Computed values

Si(111) with singly terminated top-layer atoms (2.6 per nm² carrying Cl instead of H, any others keeping H), recoil ejection of SiCl from the surface, center-of-mass impulse on SiCl along the outward normal, with its Si atom 2.08 Å below the highest atom and 3 Si-Si bonds to the substrate, cell area 1.15 nm², T = 0 K | HSE06 on r²SCAN geometries (remark: the same calculation in r2SCAN missed its lab check on differences between elements' cohesive energies) | frozen-atom removal energy (to take neutral SiCl far away with every atom frozen): 6.41 eV
the reaction Al(CH3)2F* → Al(CH3)F* + CH3* on Al/Ni-terminated NiAl(110) | rev-vdW-DF2 (remark: this method missed its lab check) | activation barrier from the adsorbed reactant: 0.26 eV | energy of the transition state relative to the gas-phase reactant: -1.02 eV
gas-phase reaction AsEt3 → AsEt2 + Et | a collision-limit estimate on r²SCAN-D4//PBE0-D3(BJ) (remark: not checked against measurements) | log10 of an upper bound on the high-pressure rate constant in s⁻¹ (200 °C): -5.7 | log10 of an upper bound on the high-pressure rate constant in s⁻¹ (300 °C): -1.2 | log10 of an upper bound on the high-pressure rate constant in s⁻¹ (400 °C): 1.9
a-InGaZnO4 (low density, 5.53 g/cc), O atom (bonded to 1 In, 2 Ga and 1 Zn; 3.14 Å from the defect) at interstitial H (charge -1; as H on metal; nearest metals Zn at 1.7 Å, Ga at 1.8 Å, Zn at 2.2 Å, Ga at 2.9 Å and Ga at 3.1 Å) | HSE06 on r²SCAN geometries (remark: such values missed their lab check; a learned potential made the glass; usually not the lowest form at this charge) | quadrupole coupling C_Q of ¹⁷O: 2.92 MHz
amorphous SiO2 with 4.1 × 10¹⁴ F atoms/cm², etch step (*O)SiF3 + HF(g) + NH3(g) → *OH + NH3(g) + SiF4(g) (HF breaking the last Si-O back bond, with NH3 as the proton's relay; once the site has reacted with 1 HF), reaction site: Si, initial bonds to F: 1.56, 1.57 and 1.57 Å, to O: 1.61 Å, bond broken: 1.61 Å, cell area: 1.45 nm² | rev-vdW-DF2//r²SCAN+rVV10 (remark: r2SCAN+rVV10 missed its lab check on barriers; a barrierless path may exist; a higher saddle may lie on the way; a lower adsorbed state, with the proton already passed, may exist; one patch of a glass that a learned potential made; one site of one small amorphous model; the saddle covers only a later part of the step; the surface is metastable, as it has a lower form) | activation barrier (from the adsorbed state): 0.09 eV | overall barrier (largest rise from any state to a later one, desorption included): 1.04 eV
monoclinic ZrO2(-111) hydroxylated to 4.5 bridged OH groups/nm², N atom (in C4H13N2OZr; bonded to 2 C and Zr) of the adsorbed product of the step O-Zr(NMe2)3* + H2O → O-Zr(NMe2)2(OH)* + HNMe2 (earlier: Zr(NMe2)4 binds at O-H and loses NMe2 as HNMe2), surface coverage 0.75 nm⁻² | r²SCAN on r²SCAN+rVV10 geometries (remark: the product may have lower forms) | Bader charge of N (ground state): -1.31 e | Bader charge of N (with the core hole, counting its charge): -1.22 e | adsorbate's gain of Bader electrons with the core hole (which overstates the charge transfer): 0.22
intermediate of the gas-phase ligand exchange Ir(acac)(cod) + Si2H6 → IrH(cod) + CH3C(O)CHC(CH3)OSiH2SiH3, singlet, whose only reacting bonds are the old Ir-O and the new Ir-H; acac: acetylacetonate, cod: 1,5-cyclooctadiene | ωB97X-D3(BJ) | Si-O distance (bond that the reaction forms): 3.15 Å | Si-O Mayer bond order (bond that the reaction forms): 0.00
Ni (space group Fm-3m, #225), Cd impurity on the (111) surface, hcp-site cadmium adatoms on the 11.3 Å wide terraces of non-reconstructed vicinal (332), spaced 7.3 Å apart parallel to the close-packed B step with triangular microfacets | RPBE on rescaled PBEsol geometries | magnetic moment of Cd: 0.0 μB